Calculated properties

DFT-LDA gives trigonal BaSi2 (under 6 GPa pressure) a density of states within about 0.2 eV of the Fermi level of 0.379 states/eV per atom and a mean Fermi velocity of 5.821 10⁵ m/s. DFT (PBEsol) gives Pd7In (space group I4/mmm) a density of states within about 0.2 eV of the Fermi level of 1.266 states/eV per atom.